PET-OMat-S (machine-learned potential) gives the Ga_P[0] defect (next to 2 Al and 2 Ga) in Ga5Al3P2As6 [Pm] (32-atom simulation cell, with respect to the elemental phases) a defect formation energy of 2.55 eV.
r2SCAN+D3(BJ)-ATM gives the (100) surface of RbPO3 [P21/c] (11.9 Å film) a surface energy of 0.36 J/m2.
PBEsol predicts that Pd5Ag2Au2Sn3 [Imm2] has an energy of formation of -0.33 eV/atom.
TM predicts that Pd6Au2Ag [C2/m] has a density of states within about 0.2 eV of the Fermi level of 1.155 states/eV per atom.
r2SCAN gives the Cl_S defect (site 4 of 4) in MgZn2S2Se [P3m1] (1 out of 16) (remark: doubtful) a net spin moment of the cell of 0.228 μB and a largest spin moment on one atom of 0.010 μB.
HSE06 predicts that tetratantalum hafnium pentacarbide (HfTa4C5) [I4/m] has a density of states within about 0.4 eV of the Fermi level of 0.243 states/eV per atom.
HSE12 gives an isolated sheet of HfSnS4 [P21/m] (thickness 1 layer) a calculated band gap of 2.53 eV.
HSEsol+SOC predicts that the (11-20) surface plane of barium fluorosilicate (BaSiF6) [R-3m] (10.8-Å-thick slab) has an electron affinity of 1.12 eV.